BiCs (#14), strained +2.25% in shear between [001] and [010] / r2SCAN / CBM effective mass: 0.55 m_e
SnZrHf2S8, freestanding sheet / PBEsol / ionisation energy: 6.47 eV
GaScCu2O4 (#164) / rSCAN / ΔEf: -2.03 eV/atom
V2LiO4 (#227), +0.75% (001) biaxial strain / PBEsol / density of electronic states g(E) within roughly 0.4 eV on either side of the Fermi level: 0.634 states/eV per atom / spin polarization ratio near the Fermi energy: 70.39 % / maximum atom-resolved spin moment: 1.006 μB / E(ε) − E(0): 0.719 meV per atom / direction-averaged in-plane stress σip (positive for tension): 1.581 GPa
Al4Sb3As (#215) / r2SCAN / calculated electronic band gap: 1.13 eV
Rh5B4 (#194), at 4 GPa / PBEsol / lattice parameter a: 3.308 Å / cell length c: 20.00 Å / density: 9.774 g/cm3 / mean nearest-neighbour (NN) spacing: 2.114 Å / smallest first-neighbour distance of boron: 2.063 Å / d_max from B to its first coordination shell: 2.270 Å; vs measured: Rh5B4 (hexagonal, P63/mmc) at ambient pressure: a = 3.306, c = 20.394 Å, density = 9.6 g/cm³ (theoretical density from lattice)
Al6Sb5As (#6), -1.5% axial strain in the [100] direction / PBEsol / d_max from Al to its first coordination shell: 2.682 Å / mean strain normal to the load axis: 0.394 %
NbHfSr2O6 (#123) / PBE (remark: doubtful: it includes the strain energy of another functional's geometry) / ΔEf: -3.15 eV/atom
Mo4SSe7 (Pm), -1.2% uniaxial strain along [100] / PET-MAD-S 1.6+D3(BJ) (machine-learned potential) / E(ε) − E(0): 1.491 meV per atom / uniaxial stress σ (positive in tension): -1.962 GPa
In2Sc2YN5 (#166) / MACE-MPA-0 (machine-learned potential) / G_VRH: 93.79 GPa / Hill Young's modulus EH: 235.0 GPa / second-order elastic constant C11: 335.6 GPa / second-order elastic constant C12: 107.9 GPa / second-order elastic constant C13: 81.29 GPa / second-order elastic constant C33: 239.5 GPa
SnSb2Te4, freestanding sheet / HSE03 / calculated minimum direct band gap: 0.985 eV
Ge3Si (P3m1), +6.75% shear strain between [0001] and [11-20] / PET-OMat-S (machine-learned potential) (remark: without LO-TO splitting) / top zone-centre optical mode: 383 cm⁻¹
Sc2YLaO6 (#164), -1% (0001) biaxial strain / r2SCAN / (0001) out-of-plane strain: 1.025 %
Al2PAs (#156), +2% (0001) biaxial strain / r2SCAN / E(ε) − E(0): 9.808 meV per atom / direction-averaged in-plane stress σip (positive for tension): 3.512 GPa
Al2BiLaO6 (#121) / SevenNet-l3i5 (machine-learned potential) (remark: without LO-TO splitting) / top zone-centre optical mode: 717 cm⁻¹
As4Se4BrClI2, freestanding sheet / TPSS (remark: doubtful: the k-points may have missed a band edge, or a crossing of bands) / CBM effective mass: 0.44 m_e